Computed values

At the r²SCAN molecular dynamics level, the recoil ejection of OH from the surface of (-111) surface of monoclinic HfO2, originally clean, then dosed with 0.8 HBr per nm² (kick along the outward normal to the group OH as a whole, which has 2 O-Hf bonds to the surface and whose O lies 1.11 Å below the highest atom, 1.31 nm² cell at 0 K, one trajectory after a recoil of 7.527 eV) shows a spin magnetic moment within the atom-centered spheres of the OH at 5.97 fs into the trajectory of 0.00 μ_B, a spin magnetic moment within the atom-centered spheres of the OH at 12.69 fs into the trajectory of 0.00 μ_B, a spin magnetic moment within the atom-centered spheres of the OH at 20.54 fs into the trajectory of 0.00 μ_B, a spin magnetic moment within the atom-centered spheres of the OH at 29.46 fs into the trajectory of 0.00 μ_B, a spin magnetic moment within the atom-centered spheres of the OH at 41.46 fs into the trajectory of 0.43 μ_B and a spin magnetic moment within the atom-centered spheres of the OH at 54.62 fs into the trajectory of 0.50 μ_B.